[DFT-PBEsol] ordered GaSb0.75P0.25 (P-43m), same cell size and shape as In4Sb3P (remark: without LO-TO splitting): highest Γ-point phonon frequency = 219 1/cm
[DFT-PBEsol] Mn2ZrTiO6 (R3): heat of formation = -2.54 eV per atom